Calculated properties

Compound & Symmetry & Functional & Magnetic moment [μB/atom] \\
\hline
K₃LuAs₂O₈ & P3̄m1 & r2SCAN+rVV10 & 0.00 \\